Crystal; Space group; Functional; Result
AlAsO4; I41md; HSE06 hybrid DFT; "calculated direct gap E_g^dir 2.94 eV; calculated energy gap including spin-orbit interaction 2.94 eV"
hexagonal Ti3GeN2 (10-11); P6_3/mmc; r2SCAN meta-GGA; surface energy σ 1.7 J m-2